DFT results

compound	symmetry	theory	width of hyperbolic range [eV]	mean interband ε2 from 800 to 2500 nm
BaAu4In6	P-6m2	r²SCAN	0.00	71